Calculations on a nanosheet of Sc2O2ClBr (space group Pmm2) (1 layer) with HSE06+D3 yield a calculated band gap of 4.9 eV. With r²SCAN, we obtain for a slab model of the (001) surface of Ba2CoN2 (about 13 Å thick (on the ordered crystal's own axes), with O for the outermost N) a calculated band gap of 0.0 eV. With AM05, we obtain for neutral V_{Al} (next to 1 P and 3 Sb) in InAl3P3Sb (space group R3m) (32-atom cell) a largest spin moment on one atom of 0.210 μB. With HSE06, we obtain for Re substituting for Ti in CaTi2O4 (space group Cmcm) (1 in 12) a density of states within about 0.4 eV of the Fermi level of 0.122 states/eV per atom. Calculations on In2Al3P2As3 (space group C2) with r²SCAN yield a hole mass (harmonic mean over directions) of 0.267 m_e. Calculations on Hg2Zn5Te7 (space group Cm) with HSE06 yield a calculated widest gap near the Fermi level of 1.342 eV and a calculated gap between filled and empty levels of 1.342 eV. Calculations on Ca_{Rb} in Rb2CdSnCl6 (space group R-3) (1 in 8) with PBEsol (remark: doubtful) yield a substitution energy of -0.3 eV. With HISS, we obtain for the (010) surface of Y2ScN3 (space group Immm) (7.1 Å film) an ionization potential of 4.0 eV.